LAK on r²SCAN geometries run on amorphous In-Ga-Zn oxide (In:Ga:Zn = 1:3:2), O atom (bonded to 2 Ga and 1 Zn; to 2 Ga and 2 Zn without the defect; 3.93 Å from the defect) at interstitial H (charge -1; as H on metal; nearest metals Ga at 1.6 Å, Zn at 1.8 Å, Ga at 3.1 Å, In at 3.2 Å and Ga at 3.3 Å) (remark: such values missed their lab check; a learned potential made the glass; usually not the lowest form at this charge) finished: quadrupole coupling C_Q of ¹⁷O = 4.40 MHz
PBE0-D3(BJ)/SMD//B3LYP-D4 run on scission of the Si-N bond of SiF3-N(SiH3)2 (a Si3N4 model cluster) by HF2⁻ in aqueous solution, with 4 extra explicit water molecules and 1 M etchant, via an associative route (remark: this method missed its lab check) finished: Gibbs energy of the reactant complex relative to the separated reactants (25 °C) = 28.3 kJ/mol, Gibbs energy of the first transition state relative to the separated reactants (Si-F forms, 25 °C) = 31.6 kJ/mol, Gibbs energy of the first intermediate relative to the separated reactants (adduct, 25 °C) = -20.5 kJ/mol, Gibbs energy of the second transition state relative to the separated reactants (Si-F forms and H transfer, 25 °C) = 14.4 kJ/mol, Gibbs energy of the second intermediate relative to the separated reactants (adduct, 25 °C) = -8.5 kJ/mol, Gibbs energy of the third transition state relative to the separated reactants (2 H transfers, 25 °C) = 0.2 kJ/mol
LAK on r²SCAN geometries run on amorphous oxide with a metal composition of In:Ga:Zn = 3:1:1, O atom (bonded to 2 In and 1 Ga; 2.87 Å from the defect) at an O vacancy (charge +2; the missing O was bonded to 3 In and 1 Zn; nearest metals In at 2.2 Å, In at 2.4 Å, Zn at 2.7 Å, In at 2.7 Å and Zn at 2.9 Å) (remark: such values missed their lab check; a learned potential made the glass) finished: quadrupole coupling C_Q of ¹⁷O = -3.88 MHz
HSE06 hybrid DFT run on N-on-O substitutional defect near the amorphous Al2O3/amorphous InGaZn4O7 heterointerface, layer: amorphous InGaZn4O7, distance from interface 1: 1.0 Å, bonded atoms: 1 Al + 2 Ga + 1 Zn (remark: one site in one model; this method missed its lab check) finished: isotropic N-14 hyperfine coupling of the atom with the most spin (charge state 0) = 25.3 MHz
optB88-vdW//rev-vdW-DF2 run on SiH4 adsorbed on Si-terminated IrSi(011) (axes b < a < c) with 5.1 F per nm² adsorbed beforehand, cell cross-section 1.57 nm^2 (remark: the same calculation in rev-vdW-DF2 missed its lab check on clean surfaces; an adsorbed state may be short-lived; it may split as it lands) finished: adsorption energy (negative if bound) = -0.60 eV
HSE06 hybrid DFT run on AlN, (Si(Al) + C(N)) complex, charge +1, spin 1/2, about Cs symmetry, nucleus: Si with 3 N at 1.78 Å and 1 C at 1.82 Å, part of the defect, 1.82 Å from the atom with the most spin (remark: the isotropic part lacks core polarization) finished: isotropic ²⁹Si hyperfine coupling a = 28.6 MHz, axial ²⁹Si hyperfine coupling b (A∥ = a + 2b) = -0.32 MHz
r2SCAN meta-GGA run on amorphous In-Zn mixed oxide with a molar In-to-Zn ratio of 2:1, Zn atom (with a share of the trapped electrons; neighbours O at 1.92, 2.00 and 2.02 Å; nearest metal Zn at 2.41 Å; 1.82 Å from the defect) at an O vacancy with one H 3.7 Å away (charge -1; as H on metal; the missing O was bonded to 1 In and 2 Zn; the metals nearest to the vacant site are Zn at 1.7 Å, In at 1.8 Å, Zn at 1.8 Å, Zn at 3.0 Å and In at 3.4 Å) (remark: such values missed their lab check; a learned potential made the glass; it may ionize in a larger cell; metals trap two of the electrons, and in HSE06 such forms are almost never as stable as charge +1) finished: quadrupole coupling C_Q of ⁶⁷Zn = -10.8 MHz, field-gradient asymmetry η = 0.55
r²SCAN+rVV10 run on rearranged form of bare C54-TiSi2(001), after adsorbing 5.1 F per nm², reaction F(g) → F(surface), 1.57 nm² cell (remark: not checked against measurements; a rebuilt layer, which a real surface needn't reach) finished: mean reaction energy (from zero up to this coverage) = -5.46 eV